Simulation summary

monoclinic ZrO2 [P21/c], N on O's site next to Sr on Zr's site, charge +3, at a 3-fold site of O, C1 symmetry, local vibrational mode: the 2nd highest of 2, an asymmetric O-N-O stretch
functional: RPBE at r2SCAN's lattice
remark: its lab check passed, but had no case like this
harmonic frequency ω: 1144 cm^-1

NbC [Fm-3m], Ag migration by the interstitial mechanism
functional: optB86b-vdW on r2SCAN geometries
remark: not checked against measurements
migration barrier in all three dimensions: 3.36 eV
highest saddle-point energy along the Ag diffusion path relative to bulk Ag: 12.06 eV
relative energy of the true interstitial configuration, referenced to the most stable configuration with the atom on a host site: 1.51 eV
migration barrier for purely interstitial diffusion, without occupying a host lattice site: 1.85 eV

beta-Ga₂O₃, Be_Ga–V_O pair, charge -1, on the O site with 3 Ga at 1.84 to 1.94 Å and the Ga site with 6 O at 1.94 to 2.07 Å, atom: Ga with 3 O at 1.90 to 1.95 Å and 1 Ga at 2.43 Å, 1.6 Å from the defect
functional: r2SCAN ΔSCF
remark: such values missed their lab check, which had only other elements
Ga 2p core-level shift relative to the same site in the perfect crystal: -0.78 eV
Ga 2p core-level binding energy shift relative to the average over Ga sites in the perfect crystal: -0.74 eV
initial-state component of the gallium 2p XPS chemical shift, referenced to the same crystallographic site in the defect-free host: -0.37 eV
screening contribution to the Ga 2p binding-energy shift with respect to the corresponding site in the pristine crystal: -0.41 eV

α-AlF₃(011̄2) with a single AlF₃ ad-unit, ligand transfer F* + Al(NMe2)3 → NMe2* + AlF(NMe2)2, which hands NMe2 to the added Al atom (originally bonded to 5 F), 1.92 nm² surface cell
functional: HSE06-D3(BJ)//r2SCAN+rVV10
remark: r2SCAN+rVV10 missed its lab check on barriers; a lower path may exist; no saddle was found; the barrier may be largely the molecule's release from another site; the product has a lower form
energy barrier from the adsorbed state: 2.70 eV